{"formula": "amorphous Ga-Zn mixed oxide with a molar Ga-to-Zn ratio of 2:1", "case": "O atom (neighbours Ga at 1.85 Å (which has 5 O), Ga at 1.86 Å (4 O), Zn at 2.05 Å (5 O)), quenched sample no. 3, free of defects, convolved with a 1 eV broadening function, energies calibrated on the observed peak of ZnO", "xc": "r²SCAN with half a core hole", "remark": "such values missed their lab check; a learned potential made the glass", "onset of the O K-edge absorption (where the cross-section reaches 0.25 Mb) [eV]": 532.51, "centroid of the O K-edge absorption (over 528 to 548 eV) [eV]": 539.09, "peak energy of the O K-edge absorption (1st of 3 peaks) [eV]": 534.6, "peak energy of the O K-edge absorption (2nd of 3 peaks) [eV]": 537.7, "peak energy of the O K-edge absorption (3rd of 3 peaks) [eV]": 544.0}
{"formula": "amorphous 3:2:1 indium-gallium-zinc oxide", "case": "O atom (neighbours Ga at 1.89 Å (which has 4 O), Zn at 1.93 Å (4 O), In at 2.09 Å (6 O)), quenched sample no. 5, free of defects, convolved with a 1 eV broadening function, energies calibrated on the observed peak of ZnO", "xc": "r²SCAN with a full core hole", "remark": "such values missed their lab check; a learned potential made the glass", "onset of the O K-edge absorption (where the cross-section reaches 0.25 Mb) [eV]": 531.78, "centroid of the O K-edge absorption (over 528 to 548 eV) [eV]": 538.68, "peak energy of the O K-edge absorption (1st of 3 peaks) [eV]": 535.0, "peak energy of the O K-edge absorption (2nd of 3 peaks) [eV]": 537.6, "peak energy of the O K-edge absorption (3rd of 3 peaks) [eV]": 541.3}
{"formula": "amorphous 2:1:3 indium-gallium-zinc oxide", "case": "O atom (neighbours Zn at 2.02 Å (which has 5 O), In at 2.10 Å (5 O), In at 2.23 Å (6 O)), quenched sample no. 4, free of defects, convolved with a 1 eV broadening function, energies calibrated on the observed peak of ZnO", "xc": "LAK with a full core hole on r²SCAN geometries", "remark": "such values missed their lab check; a learned potential made the glass", "onset of the O K-edge absorption (where the cross-section reaches 0.25 Mb) [eV]": 531.05, "centroid of the O K-edge absorption (over 528 to 548 eV) [eV]": 538.02, "peak energy of the O K-edge absorption (1st of 3 peaks) [eV]": 532.5, "peak energy of the O K-edge absorption (2nd of 3 peaks) [eV]": 536.5, "peak energy of the O K-edge absorption (3rd of 3 peaks) [eV]": 539.0}
{"formula": "low-density a-InGaZnO₄ (ρ = 4.75 g/cm³)", "case": "O atom (neighbours Zn at 1.89 Å (which has 4 O), Zn at 2.01 Å (4 O), In at 2.07 Å (5 O)), quenched sample no. 7, free of defects, convolved with a 1 eV broadening function, energies calibrated on the observed peak of ZnO", "xc": "r²SCAN with a full core hole", "remark": "such values missed their lab check; a learned potential made the glass", "onset of the O K-edge absorption (where the cross-section reaches 0.25 Mb) [eV]": 531.13, "centroid of the O K-edge absorption (over 528 to 548 eV) [eV]": 538.35, "peak energy of the O K-edge absorption (1st of 2 peaks) [eV]": 534.2, "peak energy of the O K-edge absorption (2nd of 2 peaks) [eV]": 541.4}
{"formula": "amorphous In-Ga oxide (In:Ga = 1:5)", "case": "O atom (neighbours Ga at 1.83 Å (which has 5 O), Ga at 1.96 Å (5 O), In at 2.13 Å (6 O)), defect-free, quenched sample 7, 1 eV broadening, energy scale calibrated to ZnO's measured peak", "xc": "r²SCAN with half a core hole", "remark": "such values missed their lab check; a learned potential made the glass", "onset of the O K-edge absorption (where the cross-section reaches 0.25 Mb) [eV]": 532.56, "centroid of the O K-edge absorption (over 528 to 548 eV) [eV]": 539.11, "peak energy of the O K-edge absorption (1st of 3 peaks) [eV]": 535.3, "peak energy of the O K-edge absorption (2nd of 3 peaks) [eV]": 540.3, "peak energy of the O K-edge absorption (3rd of 3 peaks) [eV]": 545.1}
{"formula": "amorphous 1:4:1 indium-gallium-zinc oxide", "case": "O atom (neighbours Ga at 1.83 Å (which has 4 O), Ga at 1.86 Å (3 O), In at 2.21 Å (6 O); 2.3 Å from the defect) at an O vacancy (charge 0; the missing O was bonded to 3 Ga; nearest metals Ga at 1.6 Å, Ga at 1.7 Å, Ga at 2.4 Å, Ga at 2.8 Å and Ga at 3.2 Å), 1 eV broadening, energies calibrated against the measured ZnO peak", "xc": "LAK with a full core hole on r²SCAN geometries", "remark": "such values missed their lab check; a learned potential made the glass", "onset of the O K-edge absorption (where the cross-section reaches 0.25 Mb) [eV]": 532.01, "centroid of the O K-edge absorption (over 528 to 548 eV) [eV]": 538.49, "peak energy of the O K-edge absorption (1st of 4 peaks) [eV]": 534.8, "peak energy of the O K-edge absorption (2nd of 4 peaks) [eV]": 539.3, "peak energy of the O K-edge absorption (3rd of 4 peaks) [eV]": 543.2, "peak energy of the O K-edge absorption (4th of 4 peaks) [eV]": 545.9}
{"formula": "amorphous Ga-Zn mixed oxide with a molar Ga-to-Zn ratio of 1:5", "case": "O atom (neighbours Ga at 1.85 Å (which has 4 O), Zn at 1.93 Å (4 O), Zn at 1.93 Å (4 O)), quenched sample no. 4, free of defects, convolved with a 1 eV broadening function, energies calibrated on the observed peak of ZnO", "xc": "LAK with a full core hole on r²SCAN geometries", "remark": "such values missed their lab check; a learned potential made the glass", "onset of the O K-edge absorption (where the cross-section reaches 0.25 Mb) [eV]": 532.00, "centroid of the O K-edge absorption (over 528 to 548 eV) [eV]": 538.51, "peak energy of the O K-edge absorption (1st of 2 peaks) [eV]": 534.9, "peak energy of the O K-edge absorption (2nd of 2 peaks) [eV]": 537.6}
{"formula": "amorphous 2:3:1 indium-gallium-zinc oxide", "case": "O atom (neighbours Ga at 1.91 Å (which has 4 O), In at 2.14 Å (5 O), In at 2.38 Å (6 O), In at 2.39 Å (6 O)), quenched sample no. 5, free of defects, convolved with a 1 eV broadening function, energies calibrated on the observed peak of ZnO", "xc": "r²SCAN with half a core hole", "remark": "such values missed their lab check; a learned potential made the glass", "onset of the O K-edge absorption (where the cross-section reaches 0.25 Mb) [eV]": 531.81, "centroid of the O K-edge absorption (over 528 to 548 eV) [eV]": 538.49, "peak energy of the O K-edge absorption (1st of 3 peaks) [eV]": 533.7, "peak energy of the O K-edge absorption (2nd of 3 peaks) [eV]": 539.1, "peak energy of the O K-edge absorption (3rd of 3 peaks) [eV]": 541.3}
{"formula": "amorphous 1:1:2 indium-gallium-zinc oxide", "case": "O atom (neighbours Ga at 1.82 Å (which has 4 O), Zn at 1.95 Å (4 O), In at 2.11 Å (5 O)), quenched sample no. 5, free of defects, convolved with a 1 eV broadening function, energies calibrated on the observed peak of ZnO", "xc": "r²SCAN with a full core hole", "remark": "such values missed their lab check; a learned potential made the glass", "onset of the O K-edge absorption (where the cross-section reaches 0.25 Mb) [eV]": 531.93, "centroid of the O K-edge absorption (over 528 to 548 eV) [eV]": 538.63, "peak energy of the O K-edge absorption (1st of 3 peaks) [eV]": 535.0, "peak energy of the O K-edge absorption (2nd of 3 peaks) [eV]": 536.9, "peak energy of the O K-edge absorption (3rd of 3 peaks) [eV]": 545.4}
{"formula": "amorphous In-Zn mixed oxide with a molar In-to-Zn ratio of 1:2", "case": "O atom (neighbours Zn at 1.89 Å (which has 4 O), In at 2.06 Å (6 O), In at 2.09 Å (6 O)), quenched sample no. 5, free of defects, convolved with a 1 eV broadening function, energies calibrated on the observed peak of ZnO", "xc": "LAK with a full core hole on r²SCAN geometries", "remark": "such values missed their lab check; a learned potential made the glass", "onset of the O K-edge absorption (where the cross-section reaches 0.25 Mb) [eV]": 531.36, "centroid of the O K-edge absorption (over 528 to 548 eV) [eV]": 538.69, "peak energy of the O K-edge absorption (1st of 3 peaks) [eV]": 532.9, "peak energy of the O K-edge absorption (2nd of 3 peaks) [eV]": 537.7, "peak energy of the O K-edge absorption (3rd of 3 peaks) [eV]": 545.6}
{"formula": "amorphous 5:1:3 indium-gallium-zinc oxide", "case": "O atom (neighbours Zn at 2.03 Å (which has 5 O), Zn at 2.06 Å (5 O), In at 2.08 Å (5 O), In at 2.32 Å (5 O)), quenched sample no. 6, free of defects, convolved with a 1 eV broadening function, energies calibrated on the observed peak of ZnO", "xc": "r²SCAN with half a core hole", "remark": "such values missed their lab check; a learned potential made the glass", "onset of the O K-edge absorption (where the cross-section reaches 0.25 Mb) [eV]": 531.18, "centroid of the O K-edge absorption (over 528 to 548 eV) [eV]": 538.64, "peak energy of the O K-edge absorption (1st of 5 peaks) [eV]": 533.8, "peak energy of the O K-edge absorption (2nd of 5 peaks) [eV]": 537.3, "peak energy of the O K-edge absorption (3rd of 5 peaks) [eV]": 539.2, "peak energy of the O K-edge absorption (4th of 5 peaks) [eV]": 542.4}
{"formula": "amorphous In-Zn mixed oxide with a molar In-to-Zn ratio of 5:1", "case": "O atom (neighbours In at 2.18 Å (which has 6 O), In at 2.18 Å (6 O), In at 2.39 Å (6 O), In at 2.50 Å (6 O)), quenched sample no. 2, free of defects, convolved with a 1 eV broadening function, energies calibrated on the observed peak of ZnO", "xc": "r²SCAN with half a core hole", "remark": "such values missed their lab check; a learned potential made the glass", "onset of the O K-edge absorption (where the cross-section reaches 0.25 Mb) [eV]": 531.03, "centroid of the O K-edge absorption (over 528 to 548 eV) [eV]": 537.62, "peak energy of the O K-edge absorption (1st of 3 peaks) [eV]": 533.5, "peak energy of the O K-edge absorption (2nd of 3 peaks) [eV]": 536.1, "peak energy of the O K-edge absorption (3rd of 3 peaks) [eV]": 539.1}
{"formula": "amorphous 1:3:6 indium-gallium-zinc oxide", "case": "O atom (of a hydroxyl; neighbours Ga at 1.87 Å (which has 5 O), Zn at 2.05 Å (4 O); H at 1.022 Å; 1.02 Å from the defect) at interstitial H (charge +1; as a hydroxyl; nearest metals Ga at 2.4 Å, Ga at 2.5 Å, Zn at 2.6 Å, Zn at 2.7 Å and Ga at 2.9 Å), 1 eV broadening, energies calibrated against the measured ZnO peak", "xc": "LAK with a full core hole on r²SCAN geometries", "remark": "such values missed their lab check; a learned potential made the glass", "onset of the O K-edge absorption (where the cross-section reaches 0.25 Mb) [eV]": 533.27, "centroid of the O K-edge absorption (over 528 to 548 eV) [eV]": 539.92, "peak energy of the O K-edge absorption (1st of 3 peaks) [eV]": 534.7, "peak energy of the O K-edge absorption (2nd of 3 peaks) [eV]": 537.3, "peak energy of the O K-edge absorption (3rd of 3 peaks) [eV]": 540.5}
{"formula": "amorphous In-Zn mixed oxide with a molar In-to-Zn ratio of 1:5", "case": "O atom (neighbours Zn at 2.02 Å (which has 4 O), Zn at 2.03 Å (4 O), In at 2.10 Å (5 O), In at 2.23 Å (5 O)), quenched sample no. 4, free of defects, convolved with a 1 eV broadening function, energies calibrated on the observed peak of ZnO", "xc": "r²SCAN with half a core hole", "remark": "such values missed their lab check; a learned potential made the glass", "onset of the O K-edge absorption (where the cross-section reaches 0.25 Mb) [eV]": 531.31, "centroid of the O K-edge absorption (over 528 to 548 eV) [eV]": 538.61, "peak energy of the O K-edge absorption (1st of 4 peaks) [eV]": 532.9, "peak energy of the O K-edge absorption (2nd of 4 peaks) [eV]": 538.6, "peak energy of the O K-edge absorption (3rd of 4 peaks) [eV]": 542.5, "peak energy of the O K-edge absorption (4th of 4 peaks) [eV]": 546.9}
{"formula": "amorphous In-Ga mixed oxide with a molar In-to-Ga ratio of 3:1", "case": "O atom (neighbours In at 2.14 Å (which has 5 O), In at 2.17 Å (6 O), In at 2.26 Å (6 O), In at 2.40 Å (6 O)), quenched sample no. 4, free of defects, convolved with a 1 eV broadening function, energies calibrated on the observed peak of ZnO", "xc": "r²SCAN with a full core hole", "remark": "such values missed their lab check; a learned potential made the glass", "onset of the O K-edge absorption (where the cross-section reaches 0.25 Mb) [eV]": 531.56, "centroid of the O K-edge absorption (over 528 to 548 eV) [eV]": 537.94, "peak energy of the O K-edge absorption (1st of 2 peaks) [eV]": 533.3, "peak energy of the O K-edge absorption (2nd of 2 peaks) [eV]": 537.2}
{"formula": "amorphous 2:1:2 indium-gallium-zinc oxide", "case": "hydroxyl's O at interstitial H (charge +1)", "xc": "r²SCAN with half a core hole", "remark": "such values missed their lab check; a learned potential made the glass; some sites aren't minima in HSE06; some sites include a lasting rearrangement of the glass", "onset of the O K-edge absorption (where the cross-section reaches 0.25 Mb, with 1 eV broadening, calibrated to ZnO's measured peak, mean over 28 sites) [eV]": 533.53, "onset of the O K-edge absorption (where the cross-section reaches 0.25 Mb, with 1 eV broadening, calibrated to ZnO's measured peak, lowest of 28 sites) [eV]": 532.49, "onset of the O K-edge absorption (where the cross-section reaches 0.25 Mb, with 1 eV broadening, calibrated to ZnO's measured peak, highest of 28 sites) [eV]": 534.80, "scatter (1σ) of the onset of the O K-edge absorption (over 28 sites) [eV]": 0.64, "onset of the O K-edge absorption (where the cross-section reaches 0.25 Mb, with 1 eV broadening, calibrated to ZnO's measured peak, mean over the 4 sites where it's bonded to 2 In) [eV]": 532.86, "onset of the O K-edge absorption (where the cross-section reaches 0.25 Mb, with 1 eV broadening, calibrated to ZnO's measured peak, mean over the 3 sites where it's bonded to 2 In and 1 Ga) [eV]": 533.16}
{"formula": "amorphous Ga-Zn mixed oxide with a molar Ga-to-Zn ratio of 1:1", "case": "O atom (neighbours Ga at 1.83 Å (which has 4 O), Zn at 1.90 Å (3 O), Zn at 1.96 Å (4 O)), quenched sample no. 5, free of defects, convolved with a 1 eV broadening function, energies calibrated on the observed peak of ZnO", "xc": "LAK with a full core hole on r²SCAN geometries", "remark": "such values missed their lab check; a learned potential made the glass", "onset of the O K-edge absorption (where the cross-section reaches 0.25 Mb) [eV]": 531.94, "centroid of the O K-edge absorption (over 528 to 548 eV) [eV]": 538.18, "peak energy of the O K-edge absorption (1st of 3 peaks) [eV]": 533.7, "peak energy of the O K-edge absorption (2nd of 3 peaks) [eV]": 537.3, "peak energy of the O K-edge absorption (3rd of 3 peaks) [eV]": 543.2}
{"formula": "amorphous In-Ga oxide (In:Ga = 2:1)", "case": "O atom (neighbours Ga at 1.84 Å (which has 4 O), In at 2.14 Å (5 O), In at 2.15 Å (6 O)), defect-free, quenched sample 6, 1 eV broadening, energy scale calibrated to ZnO's measured peak", "xc": "r²SCAN with a full core hole", "remark": "such values missed their lab check; a learned potential made the glass", "onset of the O K-edge absorption (where the cross-section reaches 0.25 Mb) [eV]": 531.77, "centroid of the O K-edge absorption (over 528 to 548 eV) [eV]": 538.50, "peak energy of the O K-edge absorption (1st of 4 peaks) [eV]": 533.4, "peak energy of the O K-edge absorption (2nd of 4 peaks) [eV]": 536.8, "peak energy of the O K-edge absorption (3rd of 4 peaks) [eV]": 540.9, "peak energy of the O K-edge absorption (4th of 4 peaks) [eV]": 544.4}